Simulation summary

At the r2SCAN+rVV10 level, the reaction Si-N + H2 → Si-H + H-N of one molecule with one Si-N bond in amorphous SiCN:H dielectric whose H atomic fraction is 39% (represented by Si36N22C28H54) (at one 1.75 Å bond picked for a low transition state, with the attacked Si bonded to 2 N and 2 C, and the leaving N to 1 H and 2 Si at angles of 108° and 115° to the bond, in the product) (remark: the glass is a bond-switching model; the attacked bond doesn't fully break) shows a Bader effective charge of the Si being attacked of 2.85 e, a QTAIM charge of the leaving N atom of -1.72 e, a Bader charge on the attacking H atom of the molecule of -0.69 e and a QTAIM charge of the transferred H atom of 0.43 e.